{"compound": "amorphous SiO2 with 4.1 Si-CH3 per nm²", "system": "reaction Ru(tmm)(CO)3 → Ru(tmm)(CO)2* + CO (Ru(tmm)(CO)3 = tricarbonyl(trimethylenemethane)ruthenium), 1.45 nm² cell, gas at 10 Pa", "method": "transition-state theory on ωB97M-V//r2SCAN+rVV10", "remark": "r2SCAN+rVV10 missed its lab check on sticking probabilities; may include the release of crowding strain; one patch of a glass that a learned potential made; the saddle may be that of another motion; the slab may have a lower form", "Arrhenius activation energy referenced to the adsorbed state at 250 °C [eV]": 1.61, "base-10 logarithm of the unimolecular rate constant from the adsorbed state in s⁻¹ at 250 °C": -0.7, "log10(k_−1/s⁻¹) for the reverse step at 250 °C": 8.6, "log10 of the fraction of impinging molecules that react at 250 °C": -13.0}